{"formula": "hexagonal Pd2Ge", "xc": "DFT (PBE)", "density of states N(E) averaged over approximately EF ± 0.4 eV [states/eV per atom]": 0.237}
{"formula": "ZrTiSi4", "sg": "F222", "xc": "DFT (PBEsol)", "density of states N(E) averaged over approximately EF ± 0.4 eV [states/eV per atom]": 0.363}
{"formula": "monoclinic lithium silver niobium telluride LiAgNb2Te6", "sg": "C2/m", "xc": "r2SCAN+SOC", "density of states N(E) averaged over approximately EF ± 0.4 eV [states/eV per atom]": 0.228}
{"formula": "trigonal hafnium zirconium tantalum nitride Hf2ZrTa3N6", "sg": "P3m1", "case": "neutral antisite Hf on the Ta sublattice (Hf_Ta) (site 1 of 3), calculated in a cell of 48 atoms", "xc": "r2SCAN+D3(BJ)", "density of states N(E) averaged over approximately EF ± 0.4 eV [states/eV per atom]": 0.285}
{"formula": "MoSiC2", "sg": "P63mc", "case": "P substituting for C (next to 3 Mo and 1 Si), 1 in 16", "xc": "DFT (r2SCAN)", "remark": "doubtful: the average over energy may be far from the value at the Fermi level itself, and can even change the other way", "density of states N(E) averaged over approximately EF ± 0.4 eV [states/eV per atom]": 0.412}
{"formula": "η-AuSn4", "sg": "Ccce", "case": "Pt incorporated on the Au sublattice (Pt_Au), 16.7% Pt doping", "xc": "AM05", "density of states N(E) averaged over approximately EF ± 0.4 eV [states/eV per atom]": 0.361}
{"formula": "orthorhombic W3Si4Ge2", "sg": "Fmm2", "xc": "DFT (PBE)", "density of states N(E) averaged over approximately EF ± 0.4 eV [states/eV per atom]": 0.184, "ΔE_mix vs. I4/mmm WSi2 and I4/mmm WGe2 [meV per atom]": 24.33}
{"formula": "VTiCN", "sg": "R3m", "case": "O substituting for N, 25% O", "xc": "r2SCAN+rVV10", "density of states N(E) averaged over approximately EF ± 0.4 eV [states/eV per atom]": 0.338}
{"formula": "HfZr3N4", "sg": "R-3m", "xc": "SCAN", "density of states N(E) averaged over approximately EF ± 0.4 eV [states/eV per atom]": 0.293}
{"formula": "hexagonal RuIr intermetallic", "sg": "P-6m2", "case": "neutral antisite Ru on the Ir sublattice (Ru_Ir), calculated in a cell of 36 atoms", "xc": "DFT (PBEsol)", "density of states N(E) averaged over approximately EF ± 0.4 eV [states/eV per atom]": 0.933}
{"formula": "Zr2CS MAX phase", "case": "neutral missing C atom (v_C), calculated in a cell of 32 atoms", "xc": "DFT (r2SCAN)", "density of states N(E) averaged over approximately EF ± 0.4 eV [states/eV per atom]": 0.331}
{"formula": "ZrMoTe8", "sg": "P422", "case": "neutral Te-on-Mo antisite, 40-atom cell", "xc": "DFT (PBE)", "density of states N(E) averaged over approximately EF ± 0.4 eV [states/eV per atom]": 0.322}
{"formula": "rhombohedral K3AgH2N2", "sg": "R3m", "xc": "DFT (PBE)", "remark": "doubtful", "density of states N(E) averaged over approximately EF ± 0.4 eV [states/eV per atom]": 0.203}
{"formula": "WVS4", "sg": "P-6m2", "case": "Br substituting for S (next to 3 V), 25% Br", "xc": "DFT (r2SCAN)", "remark": "doubtful: the average over energy may be far from the value at the Fermi level itself, and can even change the other way", "density of states N(E) averaged over approximately EF ± 0.4 eV [states/eV per atom]": 0.083}
{"formula": "Chevrel-phase Mo6InSe8", "sg": "R-3", "case": "S incorporated on the Se sublattice (S_Se) (3-fold site), site fraction 1/16", "xc": "DFT (PBEsol)", "density of states N(E) averaged over approximately EF ± 0.4 eV [states/eV per atom]": 0.549}
{"formula": "rhombohedral Au3Ag intermetallic", "sg": "R-3m", "case": "neutral missing Ag atom (v_Ag), calculated in a cell of 32 atoms", "xc": "DFT (PBE)", "remark": "doubtful", "density of states N(E) averaged over approximately EF ± 0.4 eV [states/eV per atom]": 0.336}